Simulation summary

formula; case; method; remark; transition-state energy for polarization switching, relative to the initial polar state [meV per formula unit]
wurtzite ZnO with 66.7% Mg on the cation sublattice; (0001) epitaxial film, +1% biaxial strain, alloy modeled by one Mg32Zn16O48 SQS, polarization reversal of 48 formula units along the lowest path found without constraints; r2SCAN meta-GGA; not checked against measurements; 50.8